Computed values

SiO₂(101) (α-cristobalite, 4.9 single silanols/nm²), band of the Zr-O stretch of O bonded to Hf and Zr (mixed with the skeletal bend at Hf bonded to five O; skeletal bend at Zr bonded to three Cl and two O; one mode per cell) at the reacting site after the step Hf-O-H* + ZrCl4 → Hf-O-ZrCl3* + HCl (earlier: HfCl4 binds at O-H and loses Cl as HCl, then H2O replaces the grafted group's Cl with OH, releasing HCl (three times)), 1.6 nm² per periodic cell; r²SCAN+rVV10 (remark: such values missed their lab check in r2SCAN+rVV10; the product may have lower forms; less sure, as it couples to atoms that were held); harmonic wavenumber: 624 cm-1; harmonic wavenumber with D in place of H: 609 cm-1
bare silicon (001) surface with a 2×1 reconstruction, band of the bend of SiH bonded to two Cl and Ge (the higher in wavenumber of 2 such; one mode per cell) at the reacting site after the step SiH2Cl2(g) → SiHCl2* + H* (at the two atoms of one dimer (bare Si and bare Ge)), 2.4 nm² per periodic cell; r²SCAN+rVV10 (remark: the product may have lower forms); harmonic wavenumber: 781 cm-1
hydroxyl-terminated monoclinic HfO₂(1̄11) with 2.3 terminal and 2.3 bridged OH per nm², band of the O-H stretch of hydrogen-bonded OH bonded to two Hf (the higher in wavenumber of 2 such; one mode per cell) at the reacting site after the step O-H* + MoO2Cl2 → O-MoO2Cl* + HCl, 1.3 nm² per periodic cell; r²SCAN+rVV10 (remark: such values missed their lab check in r2SCAN+rVV10; the product may have lower forms); harmonic wavenumber: 3670 cm-1; harmonic wavenumber with D in place of H: 2671 cm-1
GaN, phosphorus–hydrogen complex (P_N–Hᵢ), charge +1, Cs symmetry, local vibrational mode: the 2nd highest of 6 found about its light atoms, a bend or wag of H across its bond to N; PBEsol at r²SCAN's lattice (remark: the structure may be metastable in r2SCAN); harmonic wavenumber: 1102 cm-1